Computed values

When CrLaN₄Y [P2₁/m, #11] is calculated with r2SCAN shifted to the HSE06 gap, the refractive index at long wavelengths is 2.69, the electronic permittivity is 7.23, the refractive index at 589 nm is 2.91, the birefringence at long wavelengths is 0.125, the birefringence at 589 nm is 0.166 and the onset of direct absorption at 1 per μm is 2.83 eV.
When inverse Heusler Mn2CoSi [F-43m] is calculated with DFT-r2SCAN, the colour CIELAB (L*) is 76, the colour CIELAB (a*) is -3, the colour CIELAB (b*) is -6 and the colour CIELAB (C*) is 7.
When In₃La₅ [I4/mcm, #140] is calculated with DFT-r2SCAN, the volume is 33.2 Å³/atom.
We ran DFT-r2SCAN on HfRh₂Si [Cmcm, #63] and found that its field gradient Vzz (Si) is -1.00 ×10²¹ V/m² and its field gradient's asymmetry (Si) is 0.97.
When LaPdAg [Pmma] is calculated with DFT-r2SCAN, the mean interband ε2 from 800 to 2500 nm is 31.
We ran DFT-r2SCAN on AgAu₂Ca₃ [P4/mmm, #123] and found that its mean Bader charge (Ca) is 1.37 e, its mean Bader charge (Ag) is -1.18 e and its mean Bader charge (Au) is -1.46 e.
We ran DFT-r2SCAN on Fe₅Rh₃ [Im3̄m, #229] (remark: metallic, and in good metals electrons carry most of the heat) and found that its electronic thermal conductivity by Wiedemann Franz at 300 K (PBEsol) is 170 W/(m K), its bulk over shear modulus is 2.00, its longitudinal sound speed is 6.11 km/s, its transverse sound speed is 3.35 km/s, its mean sound speed is 3.73 km/s, its Debye temperature is 472 K and its minimum lattice thermal conductivity is 1.3 W/(m K).
When O₆Sr₃Ta [P2₁/c, #14] is calculated with DFT-r2SCAN, the magnetisation is 0.076 T and the spin polarisation at Fermi level is -99 %.
We ran DFT-r2SCAN on Ni₃Pt₂Ta₂ [C2/m, #12] and found that its interband ε2 (0.5 eV) is 23, its interband ε2 (0.75 eV) is 17, its interband ε2 (1 eV) is 27, its interband ε2 (1.25 eV) is 30, its interband ε2 (1.5 eV) is 29 and its interband ε2 (2 eV) is 22.
We ran r2SCAN+rVV10 on C₁₉H₁₆N₄O [Cc, #9] and found that its mean electron mass is 22.00 m_e.
We ran DFT-r2SCAN on ordered LaOI₀.₂₅Cl₀.₇₅ [P4mm, #99] and found that its r2SCAN gap without the coupling is 3.92 eV.
We ran r2SCAN+rVV10 on C₁₂H₁₆Cl₄N₂O₆Pt [P1̄, #2] and found that its mean Bader charge (N) is -1.35 e, its mean Bader charge (H) is 0.38 e, its mean Bader charge (Pt) is 0.60 e, its mean Bader charge (C) is 0.47 e, its mean Bader charge (O) is -1.25 e and its mean Bader charge (Cl) is -0.54 e.